brucite (H2MgO2), 2D sheet, 2L by HSE06@PBE => calculated smallest direct gap 5.022 eV
rhombohedral BiSbSeTe2 (space group R3m), 2D sheet, 3L by HSEsol => calculated smallest direct gap 0.515 eV
wurtzite ZnSe (space group P6_3mc) by HSE06@PBE => calculated smallest direct gap 2.408 eV [lab value: band gap 2.8 eV (wurtzite, 0 K, direct)]
Te-I (0001), film 6.0 angstroms in thickness by HSEsol => calculated smallest direct gap 1.222 eV [lab value: bulk Te (P3121): band gap 0.34 eV (300 K)]
monoclinic GaAl2As2P (010) (space group Cm), film 4.0 angstroms in thickness by HSE06@PBE => calculated smallest direct gap 2.799 eV
monoclinic Ir2SbAsS2 (001) (space group P2_1), film 17.7 angstroms in thickness by DFT (PBEsol) => calculated smallest direct gap 0.559 eV
monoclinic BiSb3Se2Te4 (space group Cm), 2D sheet, 2L by HSE06 hybrid DFT => calculated smallest direct gap 0.712 eV
PbSb2O6-type SrSb2O6 (space group P-31m), (10-11) surface, 14.0 Å film by HSE06@PBE => calculated smallest direct gap 3.988 eV
CsGaS2-mC16 (001), film 11.1 angstroms in thickness by PBE+D3(BJ) => calculated smallest direct gap 2.628 eV
trigonal ordered Zn0.5Hg0.5S0.5Se0.5 (11-20) (space group P3m1), film 6.2 angstroms in thickness by HSE06 hybrid DFT => calculated smallest direct gap 2.511 eV
Ga2O3 (space group R-3), (11-20) surface, 5.1 Å film by RPBE => calculated smallest direct gap 2.271 eV [lab value: bulk Ga2O3 (β, C2/m): smallest direct gap 4.9 eV (ARPES)]
monoclinic ordered MoS1.5Se0.5 (space group Pm) by PBE+D3(BJ) => calculated smallest direct gap 1.148 eV